DD-r²SCAN predicts that interstitial H in β-Si3N4 [P63/m] (net spin 1 μB at charge 0 and 0 μB at charge -1, in a metastable form at charge -1) (remark: one charge is never the lowest (negative U); one vibration describes it poorly; such barriers missed their lab check, and real ones can be far lower) has a classical capture barrier from the configuration-coordinate curves (hole capture at charge -1) of 0.72 eV and a Marcus capture barrier (hole capture at charge -1) of 0.32 eV.
DFT-HSE06 predicts that Ca replacing Hf (Ca(Hf)) in monoclinic HfO2 (total magnetic moment 0 μB for q = 0 and 1 μB for q = -1, metastable configuration at q = -1) (remark: one charge is never the lowest (negative U); the carrier changes its orbital on the way; one vibration describes it poorly; the host also self-traps holes; such barriers missed their lab check, and real ones can be far lower) has a classical capture barrier from the configuration-coordinate curves (hole capture at charge -1) of 0.79 eV.